| Compound | Case | Theory | Remark | Thermochemical threshold energy at 0 K [eV] |
|---|---|---|---|---|
| the gas-phase dissociative electron attachment e⁻ + nPrCHO → CH3CH2CH2CO + H⁻ | parent molecule: butanal | CCSD(T)//ωB97X-D3(BJ) | not checked against measurements | 3.04 |
| formation of the NH⁺/Br⁻ ion pair in electron collisions with free NHBr molecules | - | B2GP-PLYP-D3(BJ)//ωB97X-D3(BJ) | not checked against measurements; a ground state's spin is unsure | 12.31 |
| gas-phase ion-pair formation e⁻ + AlCl3(SMe2) → AlCl3⁻ + Me2S⁺ + e⁻ | - | CCSD(T)//ωB97X-D3(BJ) | not checked against measurements | 8.56 |
| gas-phase dissociative ionization e⁻ + C3H8 → nPr + H⁺ + 2 e⁻ | parent molecule: propane | CCSD(T)//ωB97X-D3(BJ) | - | 17.89 |
| EI fragmentation InF(OH) + e⁻ → [OH]⁺ + InF + 2e⁻ (gas phase) | - | PBE0-D3(BJ)//ωB97X-D3(BJ) | not checked against measurements | 14.44 |
| gas-phase dissociative ionization e⁻ + SnCl4(SMe2) → SnCl4 + Me2S⁺ + 2 e⁻ | - | r²SCAN-D4//ωB97X-D3(BJ) | not checked against measurements | 8.94 |
| gas-phase dissociative ionization e⁻ + SiH3Et → SiH2Et⁺ + H + 2 e⁻ | - | PBE0-D3(BJ)//ωB97X-D3(BJ) | not checked against measurements | 10.83 |
| gas-phase ion-pair formation e⁻ + SeMe(NCO) → Se(NCO)⁻ + CH3⁺ + e⁻ | - | r²SCAN-D4//ωB97X-D3(BJ) | not checked against measurements | 10.11 |
| gas-phase EI fragmentation pathway TaCl<sub>2</sub>(OH) + e⁻ → TaCl(OH) + Cl⁺ + 2e⁻ | - | PBE0-D3(BJ)//ωB97X-D3(BJ) | not checked against measurements; a ground state's spin is unsure | 17.79 |
| formation of the CH<sub>3</sub>CHI⁺/H⁻ ion pair in electron collisions with free C<sub>2</sub>H<sub>5</sub>I molecules | parent molecule: iodoethane | CCSD(T)//ωB97X-D3(BJ) | not checked against measurements | 11.08 |
| electron-impact ion-pair formation of Ru⁺ and I⁻ from gas-phase RuI | - | ωB97M-V//ωB97X-D3(BJ) | not checked against measurements; includes a large, rough spin-orbit shift; an atom's spin-orbit lowering may be too small | 6.68 |
| the gas-phase dissociative ionization e⁻ + dmae → (CH3)2NCH2CH2 + O⁺ + 2 e⁻ | parent molecule: 2-dimethylaminoethoxyl radical | B2GP-PLYP-D3(BJ)//ωB97X-D3(BJ) | not checked against measurements | 17.46 |
| the gas-phase dissociative electron attachment e⁻ + CF3NF2 → CF3 + NF2⁻ | parent molecule: pentafluoromethylamine | B2GP-PLYP-D3(BJ)//ωB97X-D3(BJ) | not checked against measurements | 1.50 |
| the gas-phase dissociative ionization e⁻ + Mo(CO)5(PH3) → Mo(CO)5 + PH3⁺ + 2 e⁻ | - | B2GP-PLYP-D3(BJ)//ωB97X-D3(BJ) | not checked against measurements | 11.31 |
| the gas-phase dissociative electron attachment e⁻ + GaMe(OH)2 → GaMe(OH) + OH⁻ | - | r²SCAN-D4//ωB97X-D3(BJ) | not checked against measurements | 2.70 |
| the gas-phase ion-pair formation e⁻ + Ru(O)H2 → Ru(O)H⁺ + H⁻ + e⁻ | - | ωB97M-V//ωB97X-D3(BJ) | not checked against measurements; a ground state's spin is unsure | 11.01 |